With DD-RSH-CAM, we obtain for the Na_{Al} defect in ordered Ga₀.₈₇₅Al₀.₁₂₅As (F-43m, cubic) (ordered alloy) (remark: a further charge may be stable) a highest stable charge of 0.00 e and a lowest stable charge of -2 e.
With r²SCAN with HSE06 band edges, we obtain for Y on Ba's site in rhombohedral BaTiO3 (R3m) (remark: a further charge may be stable; this method missed its lab check) a highest stable charge of 1 e and a lowest stable charge of 0.00 e.
Calculations on the Mnᵢ defect in cuprite cuprous oxide with r²SCAN with HSE06 band edges (remark: a lower state may be missing; a further charge may be stable) yield a highest stable charge of 2 e and a lowest stable charge of 0.00 e.
With r²SCAN+rVV10 with HSE06 band edges, we obtain for interstitial Ru in Al4Sb3As (P-43m) (an ordered alloy) (remark: a lower state may be missing) a highest stable charge of 2 e.
With r²SCAN+rVV10 with HSE06 band edges, we obtain for the Br_{S} defect in ordered GeSe₀.₇₅S₀.₂₅ (P-1, triclinic) (ordered alloy) (remark: a further charge may be stable; this method missed its lab check) a highest stable charge of 1 e and a lowest stable charge of 0.00 e.
Calculations on the Gd_{Nb} defect in ferroelectric lithium niobate with DD-RSH-CAM (remark: a further charge may be stable) yield a highest stable charge of 4 e and a lowest stable charge of -2 e.
With DD-RSH-CAM, we obtain for Pt on Li's site in ferroelectric LiTaO3 (R3c) (remark: a further charge may be stable; the carriers may be the host's own; a charge may not be stable) a highest stable charge of 6 e.
Calculations on the Ca_{Al} defect in rhombohedral perovskite lanthanum aluminate with HSE (remark: the carriers may be the host's own; a charge may not be stable; a further charge may be stable; not checked against measurements) yield a highest stable charge of 1 e.
With HSE, we obtain for the Ce_{Zr} defect in m-zirconia (remark: a further charge may be stable; not checked against measurements) a highest stable charge of 0.00 e.
With HSE, we obtain for the Nb_{C} defect in silicon carbodiimide nitride (Aea2, orthorhombic) (remark: a further charge may be stable; this method missed its lab check) a highest stable charge of 2 e.
Calculations on S on As's site in Al8SbAs7 (F-43m) (an ordered alloy, on the 24g site with 4 Al neighbours at a mean 2.47 Å) with HSE (remark: this method missed its lab check) yield a highest stable charge of 1 e and a lowest stable charge of 0.00 e.
Calculations on the Bi_{Ta} defect in tantalum(V) nitride (Cmcm, orthorhombic) (Wyckoff position 4c, coordinated by 6 N at an average distance of 2.08 Å) with HSE yield a highest stable charge of 4 e and a lowest stable charge of -2 e.